## rhombohedral ordered Zn$_{0.5}$Cd$_{0.5}$CO$_3$ (space group R32), 2 + 2 superlattice
PW91 results
electron effective mass m*: 0.75 m0

## tetragonal ordered BaZr$_{0.5}$Ti$_{0.5}$O$_3$ (space group P4/mmm), 2 + 2 superlattice
GGA-PBEsol results
electron effective mass m*: 0.66 m0

## NaSbSe2 (space group Pmmn)
r²SCAN results
remark: doubtful: the gap is so narrow that the bands may be inverted
electron effective mass m*: 0.06 m0

## tetragonal ordered Al$_{0.5}$Ga$_{0.5}$P (space group P$\bar{4}$m2), 4 + 4 superlattice
GGA-PBE results
electron effective mass m*: 0.38 m0

## GaP
PBE+D3 results
remark: doubtful
electron effective mass m*: 0.19 m0
expt.: electron mass = 0.254 m_e

## cubic ordered Ba$_{0.5}$Sr$_{0.5}$HfO$_3$ (space group Fm$\bar{3}$m)
GGA-PBE results
electron effective mass m*: 0.48 m0

## KLaHfTiO6 (space group Pm), 1 + 1 superlattice
GGA-PBEsol results
remark: doubtful
electron effective mass m*: 1.12 m0

## monoclinic ordered In$_{0.5}$Ga$_{0.5}$AlO$_3$ (space group Pm), 2 + 2 superlattice
revPBE results
electron effective mass m*: 0.28 m0

## anti-Ruddlesden–Popper Ca$_4$As$_2$O
r²SCAN results
electron effective mass m*: 0.30 m0

## trigonal ordered Zn$_{0.5}$Cd$_{0.5}$Te (space group P3m1), 3 + 3 superlattice
GLLB-SC results
electron effective mass m*: 0.08 m0

## hexagonal SiC (space group P$\bar{6}$m2)
rev-vdW-DF2 results
electron effective mass m*: 0.38 m0
expt.: SiC (α, wurtzite, P63mc): electron mass = 0.6 m_e

## cubic perovskite MgAgF$_3$
GGA-PBE results
electron effective mass m*: 0.45 m0